Simulation summary

optB88-vdW gives a (010) slab of Ti4TaRu intermetallic [C2/m, no. 12] (film 11.1 angstroms in thickness) a WF of 3.96 eV. DFT-PBEsol gives a (11-20) slab of barium silver silicide BaAgSi [P63/mmc, no. 194] (film 8.7 angstroms in thickness) a WF of 3.26 eV. DFT-r2SCAN predicts that a (110) slab of Pd3CuGa2 intermetallic [P4/mmm, no. 123] (film 8.9 angstroms in thickness) has a WF of 4.80 eV. DFT-HSE06 gives the (100) surface of Y2Rh2Zn [C2/c] (9.5 Å film) a WF of 3.25 eV. DFT-r2SCAN gives the (101) surface of Ti4SiBi2 [I4/mcm] (11.1 Å film) a WF of 3.78 eV. HISS gives the (110) surface of Heusler YCu2In [Fm-3m] (9.2 Å film) (remark: doubtful: the cells may differ in a second way, such as a distortion that only some of them made, so their differences needn't come from the stated change) a WF of 3.95 eV. optB86b-vdW gives a (11-20) slab of iridium boride IrB [P-6m2, no. 187] (film 13.6 angstroms in thickness) a WF of 5.56 eV. DFT-r2SCAN gives a Bi-on-Se substitution (next to 1 Sn and 2 Ta) in a sheet of SSe3SnTa (8.33% Bi substitution) (remark: doubtful) a WF of 5.35 eV. r2SCAN+D3(BJ)-ATM gives the SScSe(100) surface [P21, no. 4] (film 11.0 angstroms in thickness) (remark: doubtful: the cell's symmetry or starting geometry may have kept it from a lower structure) a WF of 4.43 eV. vdW-DF-cx gives a (100) slab of CaCuBi intermetallic [P4/nmm, no. 129] (film 11.3 angstroms in thickness) a WF of 3.32 eV. HISS gives the C2HfN2Ti3(110) surface [P4mm, no. 99] (film 8.7 angstroms in thickness) (remark: doubtful) a WF of 3.16 eV. OFR2 predicts that a (001) slab of barium molybdenum oxide Ba2MoO4 [I4/mmm, no. 139] (film 20.2 angstroms in thickness) has a WF of 1.26 eV. DFT-PBEsol predicts that the (11-20) surface of Ti4InSnC2 [P-6m2] (7.8 Å film) has a WF of 3.60 eV. DFT-r2SCAN predicts that the CCrMoN(11-20) surface [P3m1, no. 156] (film 5.6 angstroms in thickness) has a WF of 4.18 eV. DFT-HSE06 gives a (10-10) slab of TiTaAl intermetallic [P63/mmc, no. 194] (film 15.8 angstroms in thickness) a WF of 3.95 eV. SG4 gives a (100) slab of Ba3Sr2Ca intermetallic [Cmmm, no. 65] (film 16.6 angstroms in thickness) a WF of 2.41 eV.